Compound & System & Method & Remark & QTAIM charge of the reacting Si atom in the transition state [e] & QTAIM charge of the reacting O atom in the transition state [e] & QTAIM charge of the reacting F atom in the transition state [e] & QTAIM charge of the reacting H atom in the transition state [e] \\
\hline
α-cristobalite SiO2(101) with 4.9 OCH3 per nm² & etch step (*O)3Si(OCH3) + HF(g) → (*O)2SiF(OCH3) + *OH (HF breaking the Si-O back bond), 1.63 nm² cell & r2SCAN+rVV10 & charges from the smooth valence density & 3.24 & -1.56 & -0.81 & 0.70 \\